{"formula": "Sc2SeS", "sg": "P4/mmm", "xc": "SCAN", "remark": "doubtful: it includes the strain energy of another functional's geometry", "energy of mixing ΔE_mix (reference states: ScS and ScSe, both in space group Fm-3m) [meV atom⁻¹]": 26.74}